Calculated properties

When CoHfNiSi2 in I-4m2 is calculated with GGA-PBEsol, the volume per atom is 13 A^3/atom.

We ran PBE+D3(BJ) on BiSbTe3 in R3m and found that its volume per atom is 32 A^3/atom.

We ran PET-OMAD-S (machine-learned potential) on Al3In2N9Sc3Y in P31m and found that its volume per atom is 11 A^3/atom.

When GaInSSe in P3m1 is calculated with PBE+D3(BJ), the volume per atom is 25 A^3/atom.